First-principles data

Formula	Space group	Case	Method	Remark	Result
Au3Hg4	I4/mmm	-	MS-PBEl	-	DOS near E$_F$ (about ±0.2 eV) 0.364 states/eV per atom
tetragonal Ba$_2$MnSO$_6$	P4/mmm	-	GGA-PBEsol	not the ground state	DOS near E$_F$ (about ±0.2 eV) 0.124 states/eV per atom; spin polarisation in the vicinity of the Fermi level 21.34 %; largest local magnetic moment (spin contribution) 3.087 μ_B
WGeO4	P4/mmm	-	WC	-	DOS near E$_F$ (about ±0.2 eV) 0.543 states/eV per atom
orthorhombic W$_2$Nb	Cmcm	-	GGA-PBEsol	-	DOS near E$_F$ (about ±0.2 eV) 0.413 states/eV per atom
hexagonal PtNi$_3$SiGe	P$\bar{6}$m2	-	r2SCAN meta-GGA	-	DOS near E$_F$ (about ±0.2 eV) 0.571 states/eV per atom
hexagonal MnAl$_6$Ga$_2$	P$\bar{6}$2m	-	r2SCAN meta-GGA	-	DOS near E$_F$ (about ±0.2 eV) 0.321 states/eV per atom
TaNbSi3C5	P3m1	-	MS2	-	DOS near E$_F$ (about ±0.2 eV) 0.318 states/eV per atom
tetragonal Pd$_5$AuIn$_4$	P4/mmm	(100)-plane biaxial strain: +3%	GGA-PBEsol	-	DOS near E$_F$ (about ±0.2 eV) 0.355 states/eV per atom; strain-induced change in total energy 6.434 meV atom⁻¹; average in-plane normal stress (+ tensile, − compressive) 2.479 GPa